Calculated properties

Q: What does HISS give for Ni2InAuSn2 (space group P-4m2) (remark: without LO-TO splitting)?
A: The maximum zone-center phonon frequency (no LO-TO splitting) is 220 cm^-1.